Simulation summary

* Ge1 Mg2 O2 S2 (Cm): HSE06@PBE calculated smallest direct gap 2.164 eV
* Ag1 Br1 Cl1 Na1 (R3m): RPBE energy of formation -1.14 eV per atom